Computed values

Task: estimate the SCAN result for tetragonal perovskite PbVO3 (AFM, alternating (110) planes).
Answer: maximum atom-resolved spin moment 0.968 μB

Task: estimate the PBE result for Ti3AlB2 (space group P63/mmc) (fixed Ti3AlC2 cell).
Answer: average distance from each atom to its closest neighbor 2.265 angstrom and average distance from the B site to its 6 nearest neighbors 2.181 angstrom

Q: What does LDA give for MgZnO2 (space group R-3m) (ε_biax = -1.5% in the (0001) plane)?
A: The volume is 9.0 A^3/atom.

Task: estimate the PBEsol result for pyrite-type RuS2 (space group Pa-3) (external pressure of 6 GPa).
Answer: computed minimum direct band gap 0.757 eV
When RuS2 (Pa-3) at ambient pressure is measured, the smallest direct gap is 1.85 eV.

Task: estimate the r²SCAN result for CdSnAs2 (space group P-4m2).
Answer: volume 28.4 A^3/atom

Q: What does HSE06@PBE give for LaLuAl2O6 (space group P4/mmm) (external pressure of 2.5 GPa)?
A: The computed minimum direct band gap is 5.475 eV.

Q: What does PBE give for PtV2P2Br2 (space group C2/m)?
A: The computed band-gap energy is 0.00 eV.

Task: estimate the EAM (force field) result for CoCu3 (space group P63/mmc).
Answer: C44 39.72 GPa, ν_VRH 0.323, polycrystalline longitudinal sound velocity 4.813 km s⁻¹, isotropic aggregate V_S 2.459 km s⁻¹ and Debye temperature Θ_D from the average sound velocity 360.7 K

Task: estimate the PBEsol result for GeSi5 (space group P3m1) (at 3 GPa).
Answer: computed band-gap energy 0.39 eV

Task: estimate the LDA result for Y3AlN4 (space group P3m1) (remark: doubtful: it includes the strain energy of another functional's geometry).
Answer: ΔH_f -1.72 eV/atom

Q: What does GFN1-xTB (tight binding) give for Ga3Al3NAs5 (space group Pmm2) (ε_biax = -0.8% in the (001) plane)?
A: The volume is 20.5 A^3/atom.

Task: estimate the PBE result for Hg3Cd3STe5 (space group Pmmm) (fixed Pb3Cd3STe5 cell) (remark: doubtful).
Answer: electronic density of states near the Fermi level (within about 0.4 eV) 0.453 states/eV per atom